We ran DFT-PBEsol on Hf3VN4 (Pm-3m) (remark: not the ground state) and found that its magnetic moment is 0.2 μB/atom.

We ran r2SCAN+rVV10 on Ti2RuB2 (P4/mbm) and found that its formation energy is -1.0 eV/atom.

When TaRh2Al (P4/mmm) is calculated with DFT-PBEsol, the elastic Debye temperature is 427.9 K.

We ran PET-OMat-S+D3(BJ) (machine-learned potential) on a neutral vacancy on the cadmium sublattice (VCd) in cubic cadmium peroxide (Cd-rich limit, 24-atom supercell) and found that its formation energy is 3.7 eV.

We ran DFT-r2SCAN on a selenium dopant on a phosphorus site (SeP) in BaIrP (P213) (site fraction 1/8) and found that its lattice constant a is 6.526 Å, its mean distance from the doped site to its 3 nearest neighbours is 2.490 Å and its change in volume per atom is 1.133 %.

We ran DFT-HSE06 on Y3Ag3Al7Ge (P-1) (middle pair) (remark: doubtful: it includes the strain energy of another functional's geometry) and found that its interaction energy of the pair (negative for attraction) is -0.064 eV.

We ran r2SCAN+rVV10 on a nickel dopant on a zinc site (NiZn) (site 2 of 2) in 4H-zinc sulfide (site fraction 1/16) and found that its net spin moment of the cell is 2 μB and its largest spin moment on one atom is 1.369 μB.

We ran DFT-r2SCAN on a neutral aluminum-on-titanium antisite (AlTi) in TiFe3Al2 (P4/mmm) (24-atom simulation cell) and found that its density of states within about 0.4 eV of the Fermi level is 0.825 states/eV per atom, its spin polarisation near the Fermi level is -51.60 %, its net spin moment of the cell is 8.795 μB and its largest spin moment on one atom is 1.956 μB.

We ran DFT-HSE06 on CsHgInCl6 (11-20) (P312) (10.1 Å thin film) and found that its mean distance to the nearest neighbour is 2.553 Å, its distance between the film's outermost nuclei is 10.32 Å and its shortest distance between two atoms is 2.332 Å.

When a neutral vacancy on the tin sublattice (VSn) in Cs2SnBrI3 (Immm) (35-atom simulation cell) is calculated with DFT-PBEsol, the computed widest gap near the Fermi level is 1.556 eV and the computed gap between filled and empty levels is 0.000 eV.

We ran DFT-r2SCAN on Ti2Mo (I4/mmm) and found that its formation energy is 0.0 eV/atom.

We ran DFT-PBEsol on a platinum dopant on an iridium site (PtIr) (5-fold site) in LaIr2SnGe (Cmme) (site fraction 1/12) and found that its substitution energy is -0.8 eV.